DFT results

Calculations on the (11-20) face of BaAu6Ge [R-3m, No. 166] (10.2 Å film) with HSE06 yield a density of states within about 0.2 eV of the Fermi level of 0.206 states/eV per atom.
Calculations on Si3GeSn2 [P3m1] with r2SCAN+rVV10 yield a density of states within about 0.4 eV of the Fermi level of 0.161 states/eV per atom.
With r2SCAN+D3(BJ), we obtain for Ta2CdBr6 [C2/m] a density of states within about 0.4 eV of the Fermi level of 0.402 states/eV per atom.
Calculations on the (100) face of ScCoFeGe2 [I-4m2, No. 119] (7.7 Å film) with HISS yield a density of states within about 0.2 eV of the Fermi level of 0.229 states/eV per atom, a spin polarisation near the Fermi level of 30.14 % and a largest spin moment on one atom of 2.949 μB.
Calculations on Zr3AuC [Cmcm] with AM05 (remark: doubtful: it includes the strain energy of another functional's geometry) yield an energy of formation of -0.70 eV/atom.
Calculations on SrIr2SnSb [P4/nmm, No. 129] with optB88-vdW yield a density of states within about 0.4 eV of the Fermi level of 0.599 states/eV per atom.
With PBEsol, we obtain for Ir substituting for Si in Bi2Si3O9 [P63/m, No. 176] (1 in 6) a net spin moment of the cell of 1 μB and a largest spin moment on one atom of 0.394 μB.
With PBEsol, we obtain for a neutral O vacancy (next to 2 Sn) in Ba3AlSn2O9 [P-3m1, No. 164] (30-atom cell, from the pure elements) a defect formation energy of 1.15 eV.
With r2SCAN, we obtain for a neutral Bi vacancy (12-fold site) in Ba2GeBi5 [I4mm] (32-atom cell) a mean outward shift of the defect site's first shell of neighbours of -0.035 Å and a largest shift of a host atom of 0.247 Å.
Calculations on diiron silicide (Fe2Si) [P4/mmm, No. 123] with PBEsol yield a density of states within about 0.2 eV of the Fermi level of 0.688 states/eV per atom, a spin polarisation near the Fermi level of 47.25 % and a largest spin moment on one atom of 2.649 μB.
Calculations on Pd substituting for Ni in Y2PtNiC [P4/mmm, No. 123] (1 in 6) with PBEsol yield a density of states within about 0.4 eV of the Fermi level of 0.499 states/eV per atom.
With PBEsol, we obtain for the (110) face of WMo2Cr [F-43m, No. 216] (4.3 Å film) (remark: doubtful) a work function of 4.54 eV.
With EV93, we obtain for LiTiRhPb [F-43m, No. 216] a median energy of the optical transitions of 2.379 eV.
Calculations on Na substituting for Ca (site 2 of 3) in Ca3Gd4O9 [R3, No. 146] (1 in 6) with PBEsol yield a lattice constant a of 5.808 Å, a lattice constant c of 25.11 Å, a mean distance from the doped site to its 3 nearest neighbours of 2.405 Å and a change in volume per atom of -0.380 %.
With r2SCAN-L, we obtain for Hg substituting for Ga in Ga2MnWO8 [Cmmm, No. 65] (1 in 8) a largest spin moment on one atom of 2.671 μB.
With SCAN, we obtain for the (010) face of TaNbO5 [P21/m, No. 11] (9.6 Å film) (remark: doubtful: it includes the strain energy of another functional's geometry) a surface energy of 0.87 J/m2.
Calculations on Cl substituting for N in marcasite-type ruthenium dinitride (1 in 16) with r2SCAN yield a lattice constant a of 4.119 Å, a lattice constant b of 4.955 Å, a lattice constant c of 2.794 Å, a mean distance from the doped site to its nearest neighbour of 2.133 Å and a change in volume per atom of 5.872 %.
With r2SCAN, we obtain for a neutral Pd vacancy (site 3 of 7) in Pd13Ag3 [Amm2, No. 38] (32-atom cell) a density of states within about 0.4 eV of the Fermi level of 1.315 states/eV per atom.
With HSE06, we obtain for the (11-20) face of Ti2Cr2CN3 [R-3m, No. 166] (7.4 Å film) a calculated band gap of 0.00 eV.
Calculations on the (110) face of MgVCo2 [P4/mmm, No. 123] (6.1 Å film) with PBEsol yield a work function of 4.45 eV.
Calculations on In4GaP5 [I-4] with GW (G₀W₀@PBEsol) yield a calculated band gap of 1.39 eV. Experimentally, Ga0.2In0.8P (alloy, F-43m) has a band gap of 1.54 eV (single crystal, 300 K, direct, absorption).
With r2SCAN-L, we obtain for a neutral Au interstitial in AuCu5Sn5Bi [P1] (24-atom cell, from the pure elements) (remark: doubtful: it includes the strain energy of another functional's geometry) a defect formation energy of 0.87 eV.
With AM05, we obtain for Cd substituting for Mg in Mg3Pd2Ag3 [P-62m, No. 189] (1 in 9) (remark: doubtful: it includes the strain energy of another functional's geometry) a substitution energy of 0.43 eV.
With HSE06, we obtain for the (0001) face of TaNi3 [R-3m, No. 166] (12.8 Å film) a calculated band gap of 0.00 eV.
With r2SCAN, we obtain for In substituting for Mg (site 4 of 4) in Mg2SeTe [Cm] (1 in 16) a net spin moment of the cell of 1 μB and a largest spin moment on one atom of 0.252 μB.
With LDA, we obtain for the (10-10) face of LaVN2 [P3121, No. 152] (11.2 Å film) a density of states within about 0.2 eV of the Fermi level of 0.888 states/eV per atom and a largest spin moment on one atom of 0.000 μB.
Calculations on a sheet of Hf3SnSe8 [P2/m, No. 10] (2 layers) with HISS yield a calculated band gap of 0.87 eV.
With PBEsol, we obtain for the (110) face of RhPt2Ni2Al5 [P4/mmm, No. 123] (8.3 Å film) a calculated band gap of 0.00 eV.
Calculations on the (010) face of Ti6Ir5 [Cmmm, No. 65] (19.0 Å film) with HSE06 yield a work function of 4.36 eV.
Calculations on the (010) face of La6PtSe5 [C2/m, No. 12] (6.4 Å film) with r2SCAN+SOC yield an ionization energy of 2.63 eV.
Calculations on a neutral Nb vacancy in Ti3Nb2Al2 [R-3m] (28-atom cell) with PBEsol yield a density of states within about 0.4 eV of the Fermi level of 1.042 states/eV per atom.
With PBEsol+DMFT, we obtain for the (100) face of chromium diphosphide (CrP2) [C2/m, No. 12] (7.1 Å film) a largest lasting moment of a d shell in the paramagnet of 0.404 μB, a largest instantaneous moment of a d shell of 1.954 μB and a mass enhancement of the quasiparticles of 1.351.